DFT results

At the transition-state theory on RPBE//r²SCAN+rVV10 level, the reaction O-TaCl4* + H2 → O-TaHCl3* + HCl (co-reactant's ligand exchange; following O-H* + TaCl5 → O-TaCl4* + HCl; the grafted Ta is bonded to one O and one OH of the surface) on hydroxylated α-cristobalite SiO<sub>2</sub>(101) (single silanols, 4.9 OH/nm²) (cell area 1.63 nm²) (remark: r2SCAN+rVV10 missed its lab check on barriers) shows a log10 of the rate of crossing the barrier in s⁻¹ (from the gas at 1 Torr, per free site, 100 °C) of -11.0, a log10 of the rate of crossing the barrier in s⁻¹ (from the gas at 1 Torr, per free site, 200 °C) of -7.7, a log10 of the rate of crossing the barrier in s⁻¹ (from the gas at 1 Torr, per free site, 300 °C) of -5.5 and a log10 of the rate of crossing the barrier in s⁻¹ (from the gas at 1 Torr, per free site, 400 °C) of -4.0.
According to transition-state theory on r²SCAN+rVV10, the etch step (*Ge)(*GeH)2GeH + NF2(g) → (*Ge)(*GeH)2Ge• + NHF2(g) (NF2• taking H) on Ge(110) surface with each topmost Ge atom bonded to one H atom (cell area 1.36 nm²) (remark: this method missed its lab check on barriers; semilocal DFT tends to lower or remove radicals' barriers) has a log10 of the rate of crossing the barrier in s⁻¹ (from the gas at 1 Torr, per free site, 25 °C) of 0.8, a log10 of the rate of crossing the barrier in s⁻¹ (from the gas at 1 Torr, per free site, 250 °C) of 1.6, a log10 of the rate of crossing the barrier in s⁻¹ (from the gas at 1 Torr, per free site, 600 °C) of 2.2 and a log10 of the rate constant of crossing the barrier in s⁻¹ (from the adsorbed state, 25 °C) of 9.0.